{"compound": "(10-10) rhombohedral RhCo surface", "space_group": "R-3m, no. 166", "system": "3.8 Å thick", "method": "PBEsol", "net magnetic moment μ [μ_B/atom]": 1.30}
{"compound": "Pt2SSe3", "space_group": "P3m1", "system": "Te substituting for Se (site 1 of 3), 1 in 12", "method": "optB88-vdW", "DOS near E_F (about ±0.4 eV) [states/eV per atom]": 0.248}
{"compound": "(001) monoclinic MnFe6 surface", "space_group": "C2/m, no. 12", "system": "11.3 Å thick", "method": "PBE", "remark": "doubtful", "net magnetic moment μ [μ_B/atom]": 1.33}
{"compound": "rhombohedral TiHfCN", "space_group": "R3m, no. 160", "method": "r2SCAN", "remark": "doubtful", "DOS near E_F (about ±0.4 eV) [states/eV per atom]": 0.220}
{"compound": "monoclinic Si3Ge3N8", "space_group": "Pm, no. 6", "method": "r2SCAN", "unit cell dimension a [angstrom]": 7.805, "lattice parameter b [angstrom]": 2.990, "cell length c [angstrom]": 7.829}
{"compound": "trigonal Ti3Se4Te2", "space_group": "P-3m1, no. 164", "system": "P_Te center, site fraction 1/8", "method": "r2SCAN+rVV10", "DOS near E_F (about ±0.4 eV) [states/eV per atom]": 0.337}
{"compound": "monoclinic GaB2N2As", "space_group": "Cm, no. 8", "system": "neutral V_N center (4-fold site), 36-site supercell", "method": "LDA", "remark": "doubtful", "total spin moment m_s of the cell [Bohr magnetons]": 0.250, "maximum local spin moment [Bohr magnetons]": 0.046}
{"compound": "(11-20) trigonal Pb2SnS2Te surface", "space_group": "P3m1, no. 156", "system": "8.7 Å thick", "method": "PBE", "surface energy per unit area [J/m2]": 0.18}
{"compound": "Co3Ir", "space_group": "Pm-3m", "method": "PBEsol", "aggregate compressional wave velocity V_P [km s⁻¹]": 5.614, "aggregate shear-wave velocity V_S [km s⁻¹]": 3.351, "elastic-constant Debye temperature T_D [K]": 494.0}
{"compound": "tetragonal Fe2Co3Ag3", "space_group": "P4mm, no. 99", "system": "Ni_Fe center (4-fold site), x_Ni = 25%", "method": "PBEsol", "DOS near E_F (about ±0.4 eV) [states/eV per atom]": 0.862, "near-E_F spin polarization [%]": -60.45, "total spin moment m_s of the cell [Bohr magnetons]": 18.51, "maximum local spin moment [Bohr magnetons]": 2.867}
{"compound": "inverse Heusler Mn2CoSi", "system": "neutral V_Co center, 32-atom host supercell, chemical potentials taken from the elemental phases", "method": "PBEsol", "remark": "doubtful: it includes the strain energy of another functional's geometry", "defect formation energy [eV]": 1.25}
{"compound": "monoclinic NbMo3As4", "space_group": "Pm, no. 6", "system": "Ge_As center (site 1 of 4), biaxially strained by -1% in the ordered crystal's own (001) plane, 1 out of 16", "method": "PET-MAD-S 1.6 (machine-learned potential)", "energy of substitution [eV]": 0.54}
{"compound": "MgZnO2", "space_group": "R-3m", "system": "neutral Mg vacancy, 28-atom cell", "method": "PBE", "remark": "doubtful", "total spin moment m_s of the cell [Bohr magnetons]": 1.99}
{"compound": "orthorhombic MnCrAl2O4Cl4", "space_group": "Fmm2, no. 42", "method": "rVV10", "remark": "doubtful: the cell and its end members may not have kept one structure", "ΔE_mix vs. Pmm2 CrAlO2Cl2 and Pmm2 MnAlO2Cl2 [meV per atom]": -7.541}
{"compound": "rhombohedral InBAs2", "space_group": "R3m, no. 160", "method": "revPBE+D3(BJ)", "DOS near E_F (about ±0.2 eV) [states/eV per atom]": 0.119}
{"compound": "rhombohedral YScAl2O6", "space_group": "R3, no. 146", "method": "PBE", "remark": "doubtful: it includes the strain energy of another functional's geometry", "E_form [eV per atom]": -3.14}
{"compound": "Mg3Cd", "system": "film, in (111) orientation,, slab thickness of about 8 Å", "method": "PBE+D3", "work function [eV]": 3.88}
{"compound": "(11-20) rhombohedral AgAl6 surface", "space_group": "R-3, no. 148", "system": "3.8 Å thick", "method": "PBEsol", "average nearest-neighbor distance [angstrom]": 2.728, "slab thickness between the outermost nuclei [angstrom]": 2.779, "minimum distance between any two atoms [angstrom]": 2.706}
{"compound": "tetragonal HfZrN2", "space_group": "P4/mmm, no. 123", "system": "As_N center (next to 2 Hf and 4 Zr), site fraction 1/16", "method": "PBEsol", "DOS near E_F (about ±0.4 eV) [states/eV per atom]": 0.305}
{"compound": "(11-20) rhombohedral HgZnTe2 surface", "space_group": "R3m, no. 160", "system": "8.9 Å thick", "method": "PBE+D3", "E_vac − E_CBM [eV]": 3.91}
{"compound": "(11-20) hexagonal TiSiC2 surface", "space_group": "P6_3mc, no. 186", "system": "6.4 Å thick", "method": "PBEsol", "E_vac − E_CBM [eV]": 3.66}
{"compound": "(001) orthorhombic Ta2TiGe2Si4 surface", "space_group": "C222, no. 21", "system": "13.4 Å thick", "method": "PBE", "surface energy per unit area [J/m2]": 2.41}
{"compound": "Ga2AlP3", "space_group": "Cc", "method": "r2SCAN", "unit cell dimension a [angstrom]": 11.54, "lattice parameter b [angstrom]": 6.665, "cell length c [angstrom]": 7.416, "density [g/cm^3]": 3.531, "average nearest-neighbor distance [angstrom]": 2.360, "lattice angle β of the conventional cell [deg]": 121.2}
{"compound": "Y2Se3", "system": "neutral V_Y center in a sheet, 35-site supercell", "method": "vdW-DF-C09", "total spin moment m_s of the cell [Bohr magnetons]": 3, "maximum local spin moment [Bohr magnetons]": 0.664}